Simulation summary

compound	case	theory	h_Ni above the clean-surface top atomic plane [angstrom]	displacement Δr of Ni from its nominal lattice site [angstrom]	d$_{min}$(Ni–Si) [angstrom]	d$_{min}$(Ni–Rh) [angstrom]	Ni Bader charge [e]	largest host-lattice atomic displacement u$_{max}$ [angstrom]
Ni in place of one Rh atom 0.8 Å below the Si-terminated MnP-type RhSi(011) surface	axes b < a < c	rev-vdW-DF2	-0.82	0.05	2.35	2.74	-0.24	0.09